Calculated properties

Compound	Symmetry	System	Theory	Remark	Result
La2NiCu	P4/mmm	-	SevenNet-0 (machine-learned potential)	-	relative total energy (P21/m phase taken as zero) 33.44 meV atom⁻¹
SnS2	-	sheet, +1.2% biaxial strain in its plane	DFT-r2SCAN	-	ionization potential (IP) 7.21 eV
monoclinic Ag2CO3	-	uniaxially strained by -1.5% along [100]	BEEF-vdW	-	CBM effective mass 0.70 m_e
FeWCl7	P1, triclinic	-	r²SCAN+D3(BJ)	-	D_calc 3.658 g/cc; avg. NN distance r_NN 2.236 Å; lattice parameter a 6.143 Å; b-axis length 7.902 Å; lattice constant c 9.446 Å; mean distance between the tungsten site and the 3 closest atoms 2.255 Å
Sr3PtIn3Sn2	P-62m	+1% uniaxial strain along [0001]	DFT-PBEsol	-	volume per atom 27.0 Å³/atom
Li2RuO3	Immm	-	DFT-PBEsol	-	density of electronic states g(E) within roughly 0.2 eV on either side of the Fermi level 0.425 states/eV per atom; spin polarization near E_F -14.19 %; maximum atom-resolved spin moment 0.501 μ_B
NbWCo3	Cc, monoclinic	-	PET-OMat-S (machine-learned potential)	-	B_0 229 GPa
MnC18N5H16O4	P-1, triclinic	uniaxially strained by +3% along [001]	r²SCAN+rVV10	-	maximum atom-resolved spin moment 3.356 μ_B
NbAg5	P4/mmm	on the lattice of ZrAg5	WC	-	calculated bandgap 0.00 eV
VCu3	P6_3/mmc, hexagonal	-	LDA (VWN)	not the ground state	density of electronic states g(E) within roughly 0.2 eV on either side of the Fermi level 0.951 states/eV per atom; spin polarization near E_F 2.23 %; maximum atom-resolved spin moment 1.154 μ_B
Sr4As2ClBr	P1, triclinic	-	MACE-MPA-0 (machine-learned potential)	-	polycrystalline transverse sound velocity 2.033 km/s; elastic Debye temperature θ_D 209.7 K
LuAlO3	R3m, rhombohedral	-	DFT-PBEsol	-	enthalpy of formation -3.23 eV/atom
NbPt4Se10	C2/m, monoclinic	-	r²SCAN+rVV10	-	enthalpy of formation -0.49 eV/atom
BaAl2HfO6	P4/mmm	-	DFT-HSE06	-	calculated smallest valence-to-conduction band gap at the same k-point 4.020 eV
MgAgAlSe3	Cc, monoclinic	-	SevenNet-l3i5+D3(BJ) (machine-learned potential)	-	volume per atom 24.9 Å³/atom
Fe2CoAlC	P4/mmm, tetragonal	pressurized to 3 GPa	OFR2	-	density of electronic states g(E) within roughly 0.2 eV on either side of the Fermi level 0.741 states/eV per atom; spin polarization near E_F -44.16 %; maximum atom-resolved spin moment 1.014 μ_B